Compound & Space group & Theory & CBM effective mass [m₀] \\
\hline
monoclinic ordered Na$_{0.5}$Rb$_{0.5}$BiTe$_2$ & C2 & r2SCAN & 0.40 \\